* La2PdNiSn2 (P-6m2): PBEsol+DMFT largest lasting moment of a d shell in the paramagnet 0.147 μB, largest instantaneous moment of a d shell 1.025 μB, mass enhancement of the quasiparticles 1.201
* Ta7Fe (Im-3m): PBEsol+DMFT largest lasting moment of a d shell in the paramagnet 0.472 μB, largest instantaneous moment of a d shell 1.921 μB, mass enhancement of the quasiparticles 1.109
* Ti2TaW6 (C2/m): PBEsol+DMFT largest lasting moment of a d shell in the paramagnet 0.128 μB, largest instantaneous moment of a d shell 1.594 μB, mass enhancement of the quasiparticles 1.060
* MoAu4 (C2/m), +2% biaxial strain in the (010) plane: PBEsol+DMFT largest lasting moment of a d shell in the paramagnet 1.650 μB, largest instantaneous moment of a d shell 2.431 μB
* Sr3NiO4 (Pm-3m): PBEsol+DMFT (remark: not the ground state) largest lasting moment of a d shell in the paramagnet 1.944 μB, largest instantaneous moment of a d shell 1.960 μB
* MnNi2Co (I4/mmm): PBEsol+DMFT largest lasting moment of a d shell in the paramagnet 2.947 μB, largest instantaneous moment of a d shell 3.274 μB
* Fe3Pd2Ni (Imma): PBEsol+DMFT largest lasting moment of a d shell in the paramagnet 2.601 μB, largest instantaneous moment of a d shell 2.798 μB
* VSn2 (P6_422), at the lattice parameters of NbSn2: PBEsol+DMFT largest lasting moment of a d shell in the paramagnet 1.041 μB, largest instantaneous moment of a d shell 2.305 μB, mass enhancement of the quasiparticles 1.992
* MgMnRu4Ga2 (P4/mmm), P4/mmm chemical order, 33% hetero-pairs: PBEsol+DMFT largest lasting moment of a d shell in the paramagnet 2.789 μB, largest instantaneous moment of a d shell 3.131 μB
* CoCu5 (P2/m), at the lattice parameters of AlCu5: PBEsol+DMFT largest lasting moment of a d shell in the paramagnet 1.310 μB, largest instantaneous moment of a d shell 1.721 μB, mass enhancement of the quasiparticles 3.887
* manganese tetraboride (Immm), +1.5% equibiaxial strain in (001): PBEsol+DMFT largest lasting moment of a d shell in the paramagnet 0.452 μB, largest instantaneous moment of a d shell 1.806 μB, mass enhancement of the quasiparticles 1.957
* BeMnTe2 (I-42d): PBEsol+DMFT (remark: not the ground state) largest lasting moment of a d shell in the paramagnet 4.826 μB, largest instantaneous moment of a d shell 4.844 μB
* Mn3CoNi4 (P4/mmm): PBEsol+DMFT largest lasting moment of a d shell in the paramagnet 2.271 μB, largest instantaneous moment of a d shell 2.854 μB
* Fe5Pt3 (I-4m2), at 3 GPa: PBEsol+DMFT largest lasting moment of a d shell in the paramagnet 2.353 μB, largest instantaneous moment of a d shell 2.670 μB
* MnBSbO (Pmc21), on the lattice of MnBAsO: PBEsol+DMFT largest lasting moment of a d shell in the paramagnet 3.787 μB, largest instantaneous moment of a d shell 3.908 μB
* ScRhIn5 (P4/mmm): PBEsol+DMFT largest lasting moment of a d shell in the paramagnet 0.000 μB, largest instantaneous moment of a d shell 1.108 μB, mass enhancement of the quasiparticles 1.018